Mg2Ga2Al3(1 1 0) surface (C2/m, #12) (11.2 Å thin film) was studied in LDA, where its work function φ equals 3.84 eV. CaMgYZn(1 1 0) surface (F-43m, #216) (5.2 Å thin film) was studied in r2SCAN, where its work function φ equals 3.18 eV. Within LDA, a (100)-oriented film of TaSiP (~8 Å thick, indexed on the ordered crystal's axes, outermost Ta replaced by Nb) is found to have a work function φ of 4.85 eV. Within PBEsol, Ti6O(0 1 0) surface (Cmmm, #65) (8.1 Å thin film) is found to have a work function φ of 3.57 eV. The (010) surface of AuAg5Zn6 (Cmmm) (6.6 Å film) was studied in r2SCAN (remark: doubtful: the k-mesh, or the interpolation on it, may be too coarse), where its work function φ equals 4.57 eV. Within WC, the (001) surface of TiAl2 (I41/amd) (12.1 Å film) is found to have a work function φ of 4.31 eV. RbO2F2(1 0 0) surface (C2/m, #12) (6.7 Å thin film) was studied in LDA, where its work function φ equals 6.15 eV. Within PBEsol, Yb5Si3(10-11) surface (P63/mcm, #193) (7.1 Å thin film) (remark: doubtful: the cells may differ in a second way, such as a distortion that only some of them made, so their differences needn't come from the stated change) is found to have a work function φ of 3.21 eV.